HSE06 gives AlCo2Si2 (P-3m1) a calculated electronic band gap of 0.00 eV.
HSE06 predicts that a (110)-oriented film of Au2InTh (≈12 Å thick, Au → Pd substitution at the outermost Au sites) has a calculated electronic band gap of 0.00 eV.
HSE06 predicts that the (010) double perovskite AlCa2O6Ta surface (film thickness 10.8 Å) has a calculated electronic band gap of 4.94 eV.
HSE06 gives Br3ClMgRb2 (Immm) a calculated electronic band gap of 5.21 eV.